At the PBEsol on HSE06 geometries level, a vacancy of O next to a vacancy of O in HfZrO4 (Pc) (polar orthorhombic phase, Hf and Zr in alternate (001) planes, charge +1, spin 1/2, on the O site with 1 Hf and 2 Zr at a mean 2.11 Å and the O site with 2 Hf and 2 Zr at a mean 2.19 Å, about C1 symmetry, nucleus: Zr with 6 O at 2.10 to 2.21 Å, with the most spin) shows a ⁹¹Zr quadrupole coupling constant CQ of -57.2 MHz and a net unpaired spin inside the atomic Voronoi polyhedron of 0.237 electrons.